Calculated properties

crystal; case; theory; summed IAO partial charge of the outer waters [e]
AsO2(C3H2O4)(OH)²⁻ ion in water solution; "tetrahedral, singlet, ligand bound by 1 carboxyl O; ligand, in any protonation state: malonate"; ωB97M-V/SMD//B3LYP-D4 with 12 explicit outer waters; -0.59
monoanion [WCl2(OH)3(H2O)]⁻ in water solution; octahedral, triplet; ωB97M-V/SMD//B3LYP-D4 with 12 explicit outer waters; -0.19